{"compound": "BCl3 adsorbate on a clean amorphous HfO2 substrate", "system": "coverage 0.84 per nm², intact", "method": "r²SCAN+rVV10", "remark": "one small patch, and a learned potential made the glass; at best metastable, as a reacted form is lower in r2SCAN+rVV10", "Bader charge on the adsorbate (net, positive for electron loss) [e]": 0.07, "adsorption-induced vacuum level shift [eV]": 0.33}
{"compound": "AlH(CH3)2 on Al-terminated Al3Ti(110) with 3.6 preadsorbed CH3CH(CH3)O per nm²", "system": "1.4 nm² cell", "method": "rev-vdW-DF2", "remark": "the layer rearranges into a higher form than its reference, and a lower one may exist; an adsorbed state may be short-lived", "Bader charge on the adsorbate (net) [e]": 0.00, "Δφ on adsorption [eV]": 0.45, "highest harmonic wavenumber of the adsorbate [cm⁻¹]": 3016}